formula; space group; theory; remark; formation energy [eV per atom]
MgCdO2; Pmmn; SevenNet-l3i5 (machine-learned potential); -; -1.80
MgNi5; Cmmm, #65; HSE06; doubtful: it includes the strain energy of another functional's geometry; -0.08